Within r2SCAN+rVV10, the reaction [C4H7O]* + Hf(MeCp)2Me(OMe) → Me* + [C4H7O]Hf(MeCp)2(OMe)* (Hf(MeCp)2Me(OMe) = methoxo(methyl)bis(methylcyclopentadienyl)hafnium) at a full inhibitor layer of butanal (bound by butanal → C4H7O* + ½ H2; 3.8 per nm²), less one molecule per cell, on clean Ru(0001) surface (in-plane cell area 1.57 nm²) (remark: an unconfirmed saddle) is found to have a Bader net atomic charge of the reacting Ru at the saddle point of 0.24 e, a Bader net atomic charge of the reacting O at the saddle point of -1.16 e, a Bader net atomic charge of the reacting Hf at the saddle point of 2.30 e and a Bader net atomic charge of the reacting C at the saddle point of -0.47 e. The reaction Ru(dmbd)(CO)3 → Ru(dmbd)(CO)2* + CO* (dissociative adsorption; dmbd = 2,3-dimethylbutadiene) on bare Co(0001) (0.84 nm² cell) was studied in r2SCAN+rVV10, where its Bader net atomic charge on the reacting Ru atom, transition state equals 0.61 e and its Bader net atomic charge on the reacting C atom, transition state equals 0.78 e.